Crystal  Space group  Theory  Centre of gravity of the occupied S 3p states with respect to the Fermi energy [eV]
La$_{3}$Se$_{2}$S  I4/mmm  r2SCAN+rVV10  -4.65